We ran PBEsol on AlRu2Ti3 (P4/mmm, No. 123) and found that its density of states N(E) averaged over approximately EF ± 0.2 eV is 0.622 states/eV per atom, its Voigt–Reuss–Hill shear modulus is 80.00 GPa, its isotropic Young's modulus in the Voigt–Reuss–Hill (VRH) scheme is 208.7 GPa, its elastic stiffness coefficient c11 is 317.6 GPa, its elastic stiffness coefficient c12 is 105.5 GPa and its elastic stiffness coefficient c13 is 149.8 GPa.
When Ti2InC (P63/mmc) (at 5 GPa) is calculated with PBEsol, the phonon-induced electrical resistivity parallel to the basal plane at 300 K is 7.865 μΩ-cm, the c-axis ρe-ph at 300 K is 35.68 μΩ-cm, the λe-ph is 0.124 and the mean free path le of conduction electrons at 300 K is 19.50 nm. Measurements on Ti2InC (P63/mmc) at ambient pressure find a resistivity of 20 μΩ cm (300 K).
When Al3Mo2 (I4/mmm, No. 139) is calculated with PET-OMAD-S (machine-learned potential), the elastic stiffness coefficient c44 is 76.71 GPa and the Poisson's ratio from the Hill-averaged bulk and shear moduli is 0.321.
When B2AsSb (R3m) (+0.75% uniaxial strain along [0001]) is calculated with PBEsol, the bulk modulus B is 116 GPa.
When Ga2InN3 (I-4m2, No. 119) is calculated with PBEsol, the Voigt–Reuss–Hill shear modulus is 81.59 GPa, the isotropic Young's modulus in the Voigt–Reuss–Hill (VRH) scheme is 210.6 GPa, the elastic stiffness coefficient c11 is 303.6 GPa, the elastic stiffness coefficient c12 is 61.17 GPa and the elastic stiffness coefficient c13 is 135.6 GPa.
When L12 TaIr3 (Pm-3m) is calculated with PBEsol, the formation energy is -0.69 eV atom⁻¹.
When WMoCV (P3m1, No. 156) is calculated with PBEsol, the density of states N(E) averaged over approximately EF ± 0.2 eV is 0.969 states/eV per atom, the mean Fermi velocity ⟨vF⟩ is 2.689 10⁵ m/s, the directionally averaged bare plasma frequency is 4.583 eV, the ħω_p,ab is 5.465 eV, the Drude plasma energy ħω_p along the c axis is 1.809 eV and the mean ρ0 × λ over crystal directions is 8.488 10⁻¹⁶ Ω m².
When alpha-nickel(II) sulfide is calculated with PBEsol, the lattice parameter a is 3.406 Å, the c-axis lattice parameter is 5.072 Å, the crystallographic density Dx is 5.915 g cm⁻³ and the avg. NN distance rNN is 2.340 Å. Measurements on NiS (P63/mmc) find a = 3.42, c = 5.3 Å (β, B8) and a density of 5.5 g/cm³ (NiAs type).